CaAg5SbO6 (space group P-31c, No. 163) / r²SCAN shifted to the HSE06 gap / computed absorption onset relative to the band gap: 0.89 eV / direct optical absorption onset E_onset at 10 μm⁻¹: 2.75 eV / α at 589 nm (direct transitions only): 0.35 per μm / ideal solar cell efficiency η (thickness L = 0.5 μm, direct absorption): 11.4 %
ScPtCu (space group Cmcm, No. 63) / r2SCAN / ε″ (interband, 0.5 eV): 102 / ε″ (interband, 0.75 eV): 51 / ε″ (interband, 1 eV): 40 / ε″ (interband, 1.25 eV): 36 / ε″ (interband, 1.5 eV): 19 / ε″ (interband, 2 eV): 14
Ca3Ni7B2 (space group R-3m, No. 166) / r2SCAN / modulus of rigidity: 59.4 GPa / Young's modulus (Y): 152 GPa / Poisson ratio (ν): 0.28 / ρ: 5.79 g/cc / hydrostatic bulk modulus: 114 GPa / universal anisotropy index (5G_V/GR + KV/KR − 6): 0.21
Ta14NbRh (space group Cmmm) / r2SCAN (remark: metallic, and in good metals electrons carry most of the heat) / ratio of bulk modulus to shear modulus: 3.21 / vl: 4.27 km s⁻¹ / transverse speed of sound: 2.01 km s⁻¹ / mean sound velocity vm: 2.26 km s⁻¹ / Debye characteristic temperature: 258 K / minimum lattice thermal conductivity: 0.68 W m⁻¹ K⁻¹
La2Rh6GeB (space group Pmmn, No. 59) / r2SCAN / N_5d(EF) of La in states/(eV·La atom): 0.13 / N_4f(EF) of La in states/(eV·La atom): 0.020 / N_4d(EF) of Rh in states/(eV·Rh atom): 0.75 / N_4s(EF) of Ge in states/(eV·Ge atom): 0.008 / N_4p(EF) of Ge in states/(eV·Ge atom): 0.13 / N_2p(EF) of B in states/(eV·B atom): 0.090
Ba2Ca2Bi3 (space group C2/m) / r²SCAN+rVV10 / ΔE_hull: 45 meV atom⁻¹ / E_coh per atom: 3.46 eV atom⁻¹ / ρ: 5.80 g/cc / formation energy per atom including spin-orbit coupling: -1.079 eV atom⁻¹
K6SrI8 (space group Fm-3m, No. 225) / r²SCAN+rVV10 / E_f: -1.7 eV atom⁻¹
Ra3Tc2O7 (space group I4/mmm, No. 139) / r2SCAN / net magnetic moment μ: 0.0 Bohr magnetons per atom
Tl3Ba2US6 (space group C2/m, No. 12) / r²SCAN+rVV10 / modulus of rigidity: 17.0 GPa / Young's modulus (Y): 43.9 GPa / Poisson ratio (ν): 0.29 / ρ: 6.13 g/cc / hydrostatic bulk modulus: 34.3 GPa / universal anisotropy index (5G_V/GR + KV/KR − 6): 1.2
La3YNi4 (space group Pmm2) / r2SCAN / N_5d(EF) of La in states/(eV·La atom): 0.84 / N_4f(EF) of La in states/(eV·La atom): 0.082 / N_4d(EF) of Y in states/(eV·Y atom): 0.74 / N_3d(EF) of Ni in states/(eV·Ni atom): 0.29
Sr5Ga2P6 (space group Pbam, No. 55) / r²SCAN+rVV10 / V/N: 25 A^3/atom
CsAgSiF6 (space group P312, No. 149) / r2SCAN / ρ: 3.71 g/cc
ScHfSb2 (space group R-3m, No. 166) / r2SCAN / avg. Bader charge (Sc): 1.55 e / avg. Bader charge (Hf): 1.57 e / avg. Bader charge (Sb): -1.56 e
Ca4AgAu5 (space group P4/mmm, No. 123) / r2SCAN / minimum Au–Au interatomic distance: 2.87 angstrom / Ag–Au nearest-neighbor distance: 2.93 angstrom / Ca–Au nearest-neighbor distance: 3.05 angstrom
Zr4CoCu3 (space group Pmm2, No. 25) / r2SCAN / electronic density of states at the Fermi level N(EF): 0.63 per eV per atom
SnVF4 (space group C2/c, No. 15) / r²SCAN+U / n-type DOS effective mass: 1.7 m₀ / conduction-band effective DOS at 300 K: 5.6e+19 per cm³ / energy difference from the first conduction band to the next with the same spin: 1.03 eV / hole effective mass: 22 m₀ / density of states effective mass of holes: 20 m₀ / effective valence band density of states (300 K): 2.2e+21 per cm³